Computed values

Crystal	System	Method	Nearest Co neighbor distance of the Al solute [Å]	Nearest Si neighbor distance of the Al solute [Å]	Voronoi volume of the Al solute [Å³]
Al substituting for Co at the Σ11 (113)[1-10] symmetric tilt grain boundary in fluorite CoSi2	most stable site, one solute atom per 0.94 nm²	r²SCAN	2.50	2.51	14.7